Calculated properties

compound & space group & system & functional & remark & result & experiment \\
\hline
KInS$_{3}$ & #36 & - & PBEsol & - & calculated E$_{g}$ 0.51 eV & - \\
Cd$_{2}$Zn$_{2}$S$_{3}$Se & #35 & uniaxial strain ε = +3.6% along [010] & PBEsol & doubtful & low-frequency dielectric constant 10.2 & - \\
Al2Ge4O11 & P-1 & - & r²SCAN+D3(BJ) & - & hole conductivity effective mass (directional harmonic mean) 3.292 m_0; Hill shear modulus 35.35 GPa; Young's modulus (Voigt–Reuss–Hill average) 86.40 GPa; Hill-averaged Poisson ratio 0.222 & - \\
Mg$_{3}$Cd$_{2}$HgSe$_{6}$ & #156 & - & HSE06 & - & calculated E$_{g}$ 1.49 eV & - \\
Sr$_{2}$TaNbF$_{14}$ & #6 & (001) biaxial strain, ε = +0.75% & PBEsol & - & lowest ω$_{opt}$(Γ) (< 0 if imaginary) 54.04 cm⁻¹; mean clamped-ion dielectric constant 2.547; n$_{∞}$ (orientational average) 1.596 & - \\
Si$_{2}$S$_{3}$O & #5 & (010) biaxial strain, ε = +2% & HSE06 & - & lowest ω$_{opt}$(Γ) (< 0 if imaginary) 97.48 cm⁻¹ & - \\
silicon carbide & #187 & uniaxial strain ε = -3% along [0001] & evGW0@r²SCAN & - & calculated E$_{g}$ 2.46 eV & unstrained SiC (6H, P63mc): band gap = 3.0 eV (298 K) \\
Cr$_{3}$N$_{2}$ & #166 & - & r2SCAN & without LO-TO splitting & highest phonon wavenumber at q = 0 (without LO–TO splitting) 557 cm⁻¹ & - \\
Hf$_{4}$Al & #87 & - & SevenNet-0 (machine-learned potential) & - & lowest ω$_{opt}$(Γ) (< 0 if imaginary) 66.10 cm⁻¹ & - \\
Sc$_{2}$PBi & #194 & pressure: 2 GPa & HSE06 & - & electronic density of states near the Fermi level (within about 0.2 eV) 0.290 states/eV per atom & - \\
VS & Pnma & +1.5% shear strain between [001] and [100] & HISS & - & electronic density of states near the Fermi level (within about 0.2 eV) 0.324 states/eV per atom; total energy per atom referenced to zero strain 0.840 meV atom⁻¹; shear component of the stress tensor 1.413 GPa & - \\
SrCaNI & #186 & - & PBEsol & doubtful & hole conductivity effective mass (directional harmonic mean) 5.762 m_0 & - \\
strontium selenate & #88 & (001) biaxial strain, ε = -0.75% & vdW-DF-cx & - & calculated E$_{g}$ 2.89 eV & - \\
hexagonal perovskite Ba$_{5}$Ta$_{4}$O$_{15}$ & - & +3% biaxial (0001) strain at constant perpendicular cell length & HSEsol & - & calculated E$_{g}$^dir 4.369 eV & - \\
trigonal barium disilicide & #164 & +1.5% biaxial (10$\bar{1}$0) strain at constant perpendicular cell length & PBEsol & - & electronic density of states near the Fermi level (within about 0.2 eV) 0.372 states/eV per atom; average electron speed at the Fermi level 5.804 10⁵ m/s; total energy per atom referenced to zero strain 4.439 meV atom⁻¹; average of the two in-plane principal stresses (tension taken as positive) 1.769 GPa & - \\
TiMo$_{2}$Co & #44 & - & HSE06 & - & volume 14.6 Å3/atom & - \\
BaPdRhGe$_{2}$ & #119 & - & vdW-DF3-opt1 & - & electronic density of states near the Fermi level (within about 0.2 eV) 0.668 states/eV per atom & - \\
PdPtZn$_{10}$ & #12 & - & HSE06 & - & calculated E$_{g}$ 0.00 eV & - \\
Cu$_{2}$TeI$_{3}$Br$_{3}$ & #1 & - & PBEsol+D3(BJ) & doubtful: this method may have relaxed the cell to another structure than the given one & formation energy per atom -0.50 eV/atom & - \\
Zr$_{4}$C$_{3}$O & #221 & - & PBEsol & - & volume 12.5 Å3/atom & - \\
monoclinic BaHf3O8Sr & Cm & - & HSE06 & - & formation energy per atom -3.43 eV/atom & - \\
ScNi$_{6}$P$_{4}$ & #187 & - & PBEsol+DMFT & - & largest lasting magnetic moment of any d shell in the paramagnetic regime 0.045 Bohr magnetons; maximum instantaneous local moment of a d shell 1.008 Bohr magnetons; mass enhancement m*/m 1.192 & - \\
MgHfN$_{2}$ & #166 & pressure: 2.5 GPa & PBEsol & without LO-TO splitting & highest phonon wavenumber at q = 0 (without LO–TO splitting) 655 cm⁻¹ & - \\
RbInO$_{2}$ & #166 & - & mTASK & - & calculated E$_{g}$ 4.00 eV & - \\